Crystal  Method  Remark  Result
LaCu2 (0001)/ferroelectric orthorhombic HfO2 (100) interface  r2SCAN+rVV10 with HSE06 band edges  this method failed a lab check: a barrier's change between two metals on one substrate  n-SBH 1.11 eV; p-SBH 4.93 eV
Rh (111)/rock salt-structured KCl (001) interface  r2SCAN+rVV10 with HSE06 band edges  -  n-SBH 2.86 eV
ZrPtGe (100)/Ga2AsP (001) [zincblende (100)] interface  r2SCAN+rVV10 with HSE06 band edges  this method failed a lab check: a barrier's change between two metals on one substrate  n-SBH 0.90 eV; p-SBH 0.86 eV
interface between Mg0.7Al0.3O1.15 and GaSb  r2SCAN with hybrid band edges  a learned potential made the glass; this method failed its lab check  electron barrier from the semiconductor into the insulator 2.157 eV; hole barrier from the semiconductor into the insulator 3.474 eV
Nb (110)/fluorite-structured SrF2 (110) interface  r2SCAN+rVV10 with HSE06 band edges  -  n-SBH 2.71 eV
Rh2P (111)/Ga7Te10 (01-12) interface  r2SCAN+rVV10 with HSE06 band edges  this method failed a lab check: a barrier's change between two metals on one substrate  n-SBH 0.96 eV; p-SBH 0.53 eV
V2AlC (10-10)/SrTiN2 (001) interface  r2SCAN+rVV10 with HSE06 band edges  this method failed a lab check: a barrier's change between two metals on one substrate  n-SBH 0.14 eV; p-SBH 1.78 eV
BaAg5 (0001)/Ga2AsP (100) [zincblende (110)] interface  r2SCAN+rVV10 with HSE06 band edges  this method failed a lab check: a barrier's change between two metals on one substrate  n-SBH 1.04 eV; p-SBH 0.72 eV